First-principles data

formula & space group & system & method & result \\
\hline
SnSiC2 & P-4m2 & +0.5% biaxial strain in the (100) plane & DFT-LDA & strain energy 0.805 meV atom⁻¹; avg. in-plane stress (+ = tension) 2.151 GPa \\
TaTiSi$_4$ & #22 & +2% biaxial strain parallel to (010), zero out-of-plane strain & PET-OMat-S (machine-learned potential) & strain energy 15.54 meV atom⁻¹; avg. in-plane stress (+ = tension) 8.194 GPa \\
MoWO$_6$ & #38 & -1.5% [010] uniaxial strain & DFT-LDA & strain energy 1.471 meV atom⁻¹; uniaxial tensile stress (negative in compression) -2.323 GPa \\
Ba2SrTi3O9 & P-3m1 & -1% uniaxial strain along [11-20] & MACE-MPA-0 (machine-learned potential) & strain energy 1.112 meV atom⁻¹; uniaxial tensile stress (negative in compression) -2.796 GPa \\
8H-ZnS & P63mc & +2% uniaxial strain along [0001] & Stillinger-Weber (force field) & strain energy 1.522 meV atom⁻¹; uniaxial tensile stress (negative in compression) 1.255 GPa \\
Sb$_4$SeTe$_5$ & #166 & biaxial ε$_∥$ = -2.25%, (001) plane & PET-OMat-S+D3(BJ) (machine-learned potential) & strain energy 2.631 meV atom⁻¹; avg. in-plane stress (+ = tension) -0.828 GPa \\
Li$_2$K$_4$AsP & #38 & biaxial ε$_∥$ = -3%, (001) plane & PET-OMAD-S+D3(BJ) (machine-learned potential) & strain energy 6.831 meV atom⁻¹; avg. in-plane stress (+ = tension) -1.464 GPa \\
In$_2$SeS & #160 & biaxial ε$_∥$ = +1.5%, (0001) plane & PET-OMAD-S+D3(BJ) (machine-learned potential) & strain energy 3.347 meV atom⁻¹; avg. in-plane stress (+ = tension) 1.277 GPa \\
Al$_2$Ru & #139 & biaxial ε$_∥$ = +1%, (001) plane & DFT (PBE) & strain energy 2.652 meV atom⁻¹; avg. in-plane stress (+ = tension) 3.051 GPa \\
GaIn$_4$As$_5$ & #44 & +1.5% shear, axes [010] and [100] & DFT (PBEsol) & strain energy 0.332 meV atom⁻¹; shear stress 0.279 GPa \\
Ga$_2$InN$_3$ & #146 & biaxial ε$_∥$ = +1.2%, (0001) plane & GFN1-xTB (tight binding) & strain energy 2.233 meV atom⁻¹; avg. in-plane stress (+ = tension) 2.054 GPa \\
CdZnO2 & P3m1 & +0.75% biaxial strain in the (0001) plane & DFT (PBE) & strain energy 0.628 meV atom⁻¹; avg. in-plane stress (+ = tension) 1.020 GPa \\